compound; space group; case; functional; remark; result
Mg2TiSiN4; Pmn21; -; r2SCAN meta-GGA; -; hole mass (harmonic mean over directions) 1.357 m_e
(010)-oriented orthorhombic Sc-Ni-Zn compound Sc3NiZn2 surface; Cmmm, no. 65; 6.9 Å thin film; HSE06 hybrid DFT; -; density of states within about 0.2 eV of the Fermi level 0.896 states/eV per atom
orthorhombic CsBr3 (caesium tribromide); Pnma, no. 62; (010) surface plane, 13.1 Å thin film; SevenNet-0 (machine-learned potential); -; surface energy 0.04 J/m2
tetragonal Ga2MgGeN4; I-42m, no. 121; -; r2SCAN meta-GGA; -; "lattice constant a 4.574 Å; lattice constant c 8.814 Å; density 5.266 g/cm³; mean distance to the nearest neighbour 1.913 Å; shortest distance between two atoms 1.866 Å"
hexagonal ScS (scandium monosulphide); P6_3/mmc, no. 194; W at the Sc position (W_Sc), sublattice concentration 1/18; GGA-PBEsol; -; "lattice constant a 3.501 Å; lattice constant c 6.425 Å; mean distance from the doped site to its 6 nearest neighbours 2.520 Å; change in volume per atom -1.784 %"
cubic La-Y-Al compound LaYAl2; Fm-3m, no. 225; -; r²SCAN+SOC; -; density of states within about 0.4 eV of the Fermi level 0.391 states/eV per atom
(11-20)-oriented rhombohedral Al2B2P3Sb surface; R3m, no. 160; 7.3 Å thin film; HLE17; -; electron affinity 5.01 eV
hexagonal ScYCSe; P6_3mc, no. 186; neutral Se vacancy (V_Se), supercell size: 32 atoms, reference: pure elements; r2SCAN meta-GGA; -; formation energy 4.25 eV
tetragonal calcium ruthenium copper silicide (CaRuCuSi2); I-4m2, no. 119; (100) surface plane, 8.0 Å thin film; HSE06 hybrid DFT; -; work function 3.91 eV
hexagonal Sr-Pt-In compound SrPtIn; P-62m, no. 189; -; SevenNet-0 (machine-learned potential); -; volume 24.9 Å³/atom
tetragonal AuGeP2; I-42d, no. 122; -; r2SCAN meta-GGA; -; formation energy -0.01 eV/atom
(10-10)-oriented hexagonal Ta-V-Fe compound Ta2VFe3 surface; P6_3/mmc, no. 194; 4.2 Å thin film; PBEsol+DMFT; -; "largest lasting moment of a d shell in the paramagnet 0.874 μB; largest instantaneous moment of a d shell 2.023 μB; mass enhancement of the quasiparticles 1.672"
tetragonal Sr-Ta-Ir-Al compound SrTaIr2Al; I-4m2, no. 119; Si at the Al position (Si_Al), sublattice concentration 1/5; rMS-RPBEl; -; density of states within about 0.4 eV of the Fermi level 0.714 states/eV per atom
BaZnGa; P63/mmc; (11-20) surface, 8.7 Å film; rev-vdW-DF2; -; work function 3.06 eV
Ag2ClBr; Fmm2; (010) surface, 5.9 Å film; GGA-PBEsol; -; surface energy 0.14 J/m2
rhombohedral strontium nickel lead oxide (Sr3NiPbO6); R-3c, no. 167; -; r²SCAN+rVV10; -; largest spin moment on one atom 1.628 μB
cubic Sr4Po3S; Pm-3m, no. 221; -; GGA-PBEsol; -; formation energy -1.56 eV/atom
SnGe3Si6; Cm; neutral Si vacancy (site 4 of 6), 30-atom cell; r2SCAN meta-GGA; doubtful: the moment doesn't fit the electron count, so bands are partly filled on this k-mesh; calculated gap between filled and empty levels 0.000 eV
monoclinic ruthenium gallium boride (Ru2GaB); C2/c, no. 15; -; rev-vdW-DF2; -; density of states within about 0.4 eV of the Fermi level 0.440 states/eV per atom
CaIn2; P63/mmc; (11-20) surface, 9.7 Å film; vdW-DF; -; density of states within about 0.2 eV of the Fermi level 0.680 states/eV per atom
tetragonal W-Zn-Al compound WZnAl2; I-4m2, no. 119; neutral Al on the Zn site (Al_Zn), 36-atom host supercell; HSE06 hybrid DFT; -; density of states within about 0.4 eV of the Fermi level 0.090 states/eV per atom
Si2N2O; Cmc21; V substituting for Si, 1 in 16; DD-RSH-CAM; -; "calculated gap between filled and empty levels 5.941 eV; net spin moment of the cell 1 μB; largest spin moment on one atom 1.021 μB"
Zn6S5Se; C2; -; HSE06 hybrid DFT; -; shortest distance between two atoms 2.348 Å
monoclinic hafnium niobium molybdenum carbide (HfNb2MoC4); C2/m, no. 12; (010) surface plane, 6.3 Å thin film; HSE12s; -; work function 3.90 eV
(001)-oriented monoclinic Mg-In compound MgIn2 surface; C2/c, no. 15; 6.9 Å thin film; r²SCAN+D3(BJ); -; work function 4.00 eV
tetragonal Ni10Fe2AsP; I4/mmm, no. 139; -; HSE06 hybrid DFT; doubtful: it includes the strain energy of another functional's geometry; formation energy -0.26 eV/atom
monoclinic Ce-Pd-Al-In compound CePd2Al2In6; C2/m, no. 12; -; r2SCAN meta-GGA; -; volume 21.8 Å³/atom
rhombohedral sodium scandium silver fluoride (Na2ScAgF6); R3, no. 146; H at the F position (H_F) (4-fold site), sublattice concentration 1/24; GGA-PBEsol; -; substitution energy 3.90 eV
monoclinic tantalum titanium carbide (Ta5Ti3C8); C2/m, no. 12; neutral C vacancy (V_C) (site 2 of 3), supercell size: 32 atoms, reference: pure elements; GGA-PBEsol; -; formation energy 0.68 eV
HfPtPd2Te8; P3m1; neutral Te vacancy (site 1 of 8), 36-atom cell; r2SCAN meta-GGA; -; density of states within about 0.4 eV of the Fermi level 0.379 states/eV per atom
A15 CoV3; -; Bi at the vanadium position (Bi_V), sublattice concentration 1/24; r2SCAN meta-GGA; doubtful: the average over energy may be far from the value at the Fermi level itself, and can even change the other way; density of states within about 0.4 eV of the Fermi level 0.954 states/eV per atom
Zr2Se3Te; C2/m; neutral Te vacancy, 36-atom cell, from the pure elements; PET-OMat-S+D3(BJ) (machine-learned potential); -; formation energy 2.11 eV